Simulation summary

Calculations on the (11-20) facet of hexagonal NaBeP (P-6m2, no. 187) (9.1 Å slab) with mTASK yield an ionisation energy of 3.99 eV.

With MS-B86bl, we obtain for a nanosheet of monoclinic Sn2PtS5Se (Cm, no. 8) (2L) (remark: doubtful) an ionisation energy of 6.02 eV.

With vdW-DF2, we obtain for the (11-20) facet of trigonal BaCa2Br6 (P-31m, no. 162) (7.4 Å slab) an ionisation energy of 7.09 eV.

With hybrid DFT (HSE06), we obtain for the (100) facet of orthorhombic ordered CdS0.5Se0.5 (Pmmn, no. 59) (7.8 Å slab) an ionisation energy of 5.63 eV.

With AM05, we obtain for the (11-20) facet of trigonal CsInBiH (P3m1, no. 156) (7.1 Å slab) an ionisation energy of 3.25 eV.

Calculations on a nanosheet of monoclinic ordered HfSe0.5Te1.5 (Pm, no. 6) (number of layers: 1) with HISS yield an ionisation energy of 5.26 eV.

Calculations on the (010) facet of monoclinic ordered In0.5Al0.5P0.5As0.5 (Cm, no. 8) (6.1 Å slab) with hybrid DFT (HSE06) yield an ionisation energy of 5.75 eV.

With N12-SX, we obtain for a nanosheet of ordered Hf0.25Zr0.75S2 an ionisation energy of 7.03 eV.

Calculations on the (010) facet of monoclinic CaZnAs (C2/m, no. 12) (6.3 Å slab) with hybrid DFT (HSE06) yield an ionisation energy of 3.66 eV.

Calculations on the (100) facet of monoclinic BaCoTe2O8 (C2/m, no. 12) (4.2 Å slab) with DFT (r2SCAN) yield an ionisation energy of 6.43 eV.

With DFT (PBEsol), we obtain for the (001) facet of monoclinic GdS2 (P21/c, no. 14) (3.9 Å slab) an ionisation energy of 6.07 eV.

With hybrid DFT (HSE06), we obtain for the (010) surface of Cd3Se2Te (Fdd2) (19.8 Å film) an ionisation energy of 6.05 eV.

With HSEsol+SOC, we obtain for a nanosheet of orthorhombic CaThBr6 (Pmma, no. 51) (number of layers: 1) (remark: doubtful: a label or description may not fit the structure that was computed) an ionisation energy of 7.13 eV.

Calculations on the (001) facet of orthorhombic BaMgO2 (Pnma, no. 62) (18.0 Å slab) with hybrid DFT (HSE06) yield an ionisation energy of 5.69 eV.

Calculations on a nanosheet of orthorhombic ordered InSe0.5S0.5 (Imm2, no. 44) (number of layers: 1) with r2SCAN+rVV10 yield an ionisation energy of 6.42 eV.

With r2SCAN+D3(BJ)-ATM, we obtain for B-site Al in a sheet of BSe (1/32 substitution) an ionisation energy of 5.82 eV.

With r2SCAN+D3(BJ)-ATM, we obtain for the (11-20) facet of rhombohedral FrOsF6 (R-3, no. 148) (4.0 Å slab) an ionisation energy of 7.08 eV.

With hybrid DFT (HSE06), we obtain for the (100) facet of β-RbSiH3 (13.8 Å slab) an ionisation energy of 4.93 eV.

Calculations on a (010) thin film of CuInS2 (roughly 8 angstroms thick, using the ordered phase's crystallographic axes, outermost sulfur atoms replaced by oxygen) with MGGAC yield an ionisation energy of 4.84 eV.

Calculations on the (101) facet of tetragonal RbSrCl2Br (P4/mbm, no. 127) (7.0 Å slab) with DFT (LDA) (remark: doubtful: the cells may differ in a second way, such as a distortion that only some of them made, so their differences needn't come from the stated change) yield an ionisation energy of 5.90 eV.

Calculations on a (10-10) thin film of BaO (approx. thickness 8 Å, Ca instead of the outermost Ba) with HISS+SOC yield an ionisation energy of 4.85 eV.

With DFT (PBEsol), we obtain for a (001) thin film of YScSb2 (~8 Å thick ({110} of the parent cubic lattice), outermost Sb replaced by P) an ionisation energy of 3.56 eV.

Calculations on the (11-20) facet of rhombohedral InBiTe2 (R3m, no. 160) (8.8 Å slab) with DFT (PBEsol) yield an ionisation energy of 4.49 eV.

Calculations on the (001) facet of orthorhombic LaCrS3 (Pnma, no. 62) (6.5 Å slab) with GAM yield an ionisation energy of 4.84 eV.